{"compound": "ordered FeSe₁.₅S₀.₅", "space_group": "Pm, #6", "system": "(100) slab, Se-terminated, with Fe beneath", "method": "DFT-r2SCAN", "electron work function [eV]": 5.5}
{"compound": "Sc₆GeS₅", "space_group": "C2/m, #12", "system": "(010) slab, Sc₂S₂-terminated, with Sc₂GeS beneath", "method": "DFT-r2SCAN", "electron work function [eV]": 2.9}
{"compound": "SrNi₃Ge₂", "space_group": "P6₃/mmc, #194", "system": "(0001) slab, Sr-terminated, with Ge beneath", "method": "DFT-r2SCAN", "electron work function [eV]": 3.4}
{"compound": "SrMg2Pd", "space_group": "Cmcm", "system": "(010) surface, ending in Sr over 2 Mg", "method": "DFT-r2SCAN", "electron work function [eV]": 2.5}
{"compound": "CsCl-type LaAg", "space_group": "Pm3̄m, #221", "system": "(111) slab, Ag-terminated, with La beneath", "method": "DFT-r2SCAN", "electron work function [eV]": 3.2}
{"compound": "LiErGe", "space_group": "P6̄2m, #189", "system": "(101̄0) slab, LiErGe-terminated, with Li beneath", "method": "DFT-r2SCAN", "electron work function [eV]": 2.9}
{"compound": "Gd₂RuB₆", "space_group": "Pbam, #55", "system": "(010) slab, B-terminated, with GdB beneath", "method": "DFT-r2SCAN", "electron work function [eV]": 3.4}
{"compound": "Ba₂Mg₃In₅", "space_group": "P4̄m2, #115", "system": "(100) slab, BaMgIn₃-terminated, with BaMg₂In₂ beneath", "method": "DFT-r2SCAN", "electron work function [eV]": 3.5}